| Crystal | System | Method | a$_{iso}$(¹⁹F) [MHz] | Anisotropic ¹⁹F hyperfine constant b (A∥ = a + 2b) [MHz] | ∫(ρ↑ − ρ↓) dV over the atom's Voronoi cell [electrons] |
|---|---|---|---|---|---|
| m-ZrO$_{2}$ | complex formed by a substitutional fluorine impurity at the oxygen site and a substitutional yttrium impurity at the zirconium site, charge +1, spin 1/2, on the O site with 3 Zr at a mean 2.09 Å, about C1 symmetry, nucleus: F with 2 Zr at 2.13 to 2.29 Å and 1 Y at 2.23 Å, part of the defect, 2.82 Å from the atom with the most spin | DD-PBE0 on HSE06 geometries | 3.25 | 6.37 | 0.002 |